Simulation summary

MgC2O4 (P21/c) (temperature: 300, mass of: Mg, mass: 65.4) was studied in Boltzmann equation in r2SCAN, with Mg's mass set to 65.4, where its mean lattice thermal conductivity at 300 K by the Boltzmann equation in r2SCAN, with one element's mass changed equals 5.38 W/(m K), its lattice thermal conductivity in its best direction at 300 K by the Boltzmann equation in r2SCAN, with one element's mass changed equals 8.18 W/(m K), its lattice thermal conductivity in its worst direction at 300 K by the Boltzmann equation in r2SCAN, with one element's mass changed equals 3.77 W/(m K), its ratio of the best direction's lattice thermal conductivity to the worst's at 300 K by the Boltzmann equation in r2SCAN, with one element's mass changed equals 2.17, its mean lattice thermal conductivity with one isotope of each element at 300 K by the Boltzmann equation in r2SCAN, with one element's mass changed equals 5.46 W/(m K) and its mean width of the phonons, as a share of their frequency, at 300 K by the Boltzmann equation in r2SCAN, with one element's mass changed equals 2.24 %.
P<sub>2</sub>SrZn<sub>2</sub> (P-3m1) (temperature: 300, mass of: Zn, mass: 24.3) was studied in Boltzmann equation in r2SCAN+rVV10, with Zn's mass set to 24.3, where its mean lattice thermal conductivity at 300 K by the Boltzmann equation in r2SCAN, with one element's mass changed equals 8.58 W/(m K), its lattice thermal conductivity in its best direction at 300 K by the Boltzmann equation in r2SCAN, with one element's mass changed equals 9.48 W/(m K), its lattice thermal conductivity in its worst direction at 300 K by the Boltzmann equation in r2SCAN, with one element's mass changed equals 6.76 W/(m K), its ratio of the best direction's lattice thermal conductivity to the worst's at 300 K by the Boltzmann equation in r2SCAN, with one element's mass changed equals 1.40, its mean lattice thermal conductivity with one isotope of each element at 300 K by the Boltzmann equation in r2SCAN, with one element's mass changed equals 8.67 W/(m K) and its mean width of the phonons, as a share of their frequency, at 300 K by the Boltzmann equation in r2SCAN, with one element's mass changed equals 1.47 %.
Within Boltzmann equation in r2SCAN, with K's mass set to 7, K2SiN2 (Ibam) (temperature: 300, mass of: K, mass: 7.0) is found to have a mean lattice thermal conductivity at 300 K by the Boltzmann equation in r2SCAN, with one element's mass changed of 7.41 W/(m K), a lattice thermal conductivity in its best direction at 300 K by the Boltzmann equation in r2SCAN, with one element's mass changed of 17.23 W/(m K), a lattice thermal conductivity in its worst direction at 300 K by the Boltzmann equation in r2SCAN, with one element's mass changed of 2.48 W/(m K), a ratio of the best direction's lattice thermal conductivity to the worst's at 300 K by the Boltzmann equation in r2SCAN, with one element's mass changed of 6.94, a mean lattice thermal conductivity with one isotope of each element at 300 K by the Boltzmann equation in r2SCAN, with one element's mass changed of 7.44 W/(m K) and a mean width of the phonons, as a share of their frequency, at 300 K by the Boltzmann equation in r2SCAN, with one element's mass changed of 3.17 %.
Within Boltzmann equation in r2SCAN, with La's mass set to 87.6, GaLa<sub>2</sub>N<sub>3</sub> (C2/c) (temperature: 300, mass of: La, mass: 87.6) is found to have a mean lattice thermal conductivity at 300 K by the Boltzmann equation in r2SCAN, with one element's mass changed of 3.09 W/(m K), a lattice thermal conductivity in its best direction at 300 K by the Boltzmann equation in r2SCAN, with one element's mass changed of 3.23 W/(m K), a lattice thermal conductivity in its worst direction at 300 K by the Boltzmann equation in r2SCAN, with one element's mass changed of 3.01 W/(m K), a ratio of the best direction's lattice thermal conductivity to the worst's at 300 K by the Boltzmann equation in r2SCAN, with one element's mass changed of 1.07, a mean lattice thermal conductivity with one isotope of each element at 300 K by the Boltzmann equation in r2SCAN, with one element's mass changed of 3.10 W/(m K) and a mean width of the phonons, as a share of their frequency, at 300 K by the Boltzmann equation in r2SCAN, with one element's mass changed of 2.67 %.
LaMgO<sub>6</sub>SrTa (Pc) (temperature: 300, mass of: Sr, mass: 138.9) was studied in Boltzmann equation in r2SCAN, with Sr's mass set to 138.9, where its mean lattice thermal conductivity at 300 K by the Boltzmann equation in r2SCAN, with one element's mass changed equals 3.55 W/(m K), its lattice thermal conductivity in its best direction at 300 K by the Boltzmann equation in r2SCAN, with one element's mass changed equals 3.78 W/(m K), its lattice thermal conductivity in its worst direction at 300 K by the Boltzmann equation in r2SCAN, with one element's mass changed equals 3.25 W/(m K), its ratio of the best direction's lattice thermal conductivity to the worst's at 300 K by the Boltzmann equation in r2SCAN, with one element's mass changed equals 1.16, its mean lattice thermal conductivity with one isotope of each element at 300 K by the Boltzmann equation in r2SCAN, with one element's mass changed equals 3.55 W/(m K) and its mean width of the phonons, as a share of their frequency, at 300 K by the Boltzmann equation in r2SCAN, with one element's mass changed equals 2.90 %.
magnesium zirconate (MgZrO<sub>3</sub>) (R-3) (temperature: 300, mass of: Mg, mass: 91.2) was studied in Boltzmann equation in r2SCAN, with Mg's mass set to 91.2, where its mean lattice thermal conductivity at 300 K by the Boltzmann equation in r2SCAN, with one element's mass changed equals 8.22 W/(m K), its lattice thermal conductivity in its best direction at 300 K by the Boltzmann equation in r2SCAN, with one element's mass changed equals 8.26 W/(m K), its lattice thermal conductivity in its worst direction at 300 K by the Boltzmann equation in r2SCAN, with one element's mass changed equals 8.20 W/(m K), its ratio of the best direction's lattice thermal conductivity to the worst's at 300 K by the Boltzmann equation in r2SCAN, with one element's mass changed equals 1.01, its mean lattice thermal conductivity with one isotope of each element at 300 K by the Boltzmann equation in r2SCAN, with one element's mass changed equals 8.36 W/(m K) and its mean width of the phonons, as a share of their frequency, at 300 K by the Boltzmann equation in r2SCAN, with one element's mass changed equals 2.40 %.
Rh2O3 (Pbcn) (temperature: 300, grain: 20, mass of: Rh, mass: 40.0) was studied in Boltzmann equation in r2SCAN, with Rh's mass set to 40, where its mean lattice thermal conductivity at 300 K by the Boltzmann equation in r2SCAN, with one element's mass changed equals 56.56 W/(m K), its lattice thermal conductivity in its best direction at 300 K by the Boltzmann equation in r2SCAN, with one element's mass changed equals 60.07 W/(m K), its lattice thermal conductivity in its worst direction at 300 K by the Boltzmann equation in r2SCAN, with one element's mass changed equals 50.59 W/(m K), its ratio of the best direction's lattice thermal conductivity to the worst's at 300 K by the Boltzmann equation in r2SCAN, with one element's mass changed equals 1.19, its mean lattice thermal conductivity with one isotope of each element at 300 K by the Boltzmann equation in r2SCAN, with one element's mass changed equals 56.80 W/(m K) and its mean width of the phonons, as a share of their frequency, at 300 K by the Boltzmann equation in r2SCAN, with one element's mass changed equals 0.30 %.
Within Boltzmann equation in r2SCAN+rVV10, with Ga's mass set to 114.8, GaAlSb2 (P-4m2) (temperature: 300, mass of: Ga, mass: 114.8) is found to have a mean lattice thermal conductivity at 300 K by the Boltzmann equation in r2SCAN, with one element's mass changed of 22.58 W/(m K), a lattice thermal conductivity in its best direction at 300 K by the Boltzmann equation in r2SCAN, with one element's mass changed of 23.74 W/(m K), a lattice thermal conductivity in its worst direction at 300 K by the Boltzmann equation in r2SCAN, with one element's mass changed of 20.24 W/(m K), a ratio of the best direction's lattice thermal conductivity to the worst's at 300 K by the Boltzmann equation in r2SCAN, with one element's mass changed of 1.17, a mean lattice thermal conductivity with one isotope of each element at 300 K by the Boltzmann equation in r2SCAN, with one element's mass changed of 23.11 W/(m K) and a mean width of the phonons, as a share of their frequency, at 300 K by the Boltzmann equation in r2SCAN, with one element's mass changed of 0.40 %.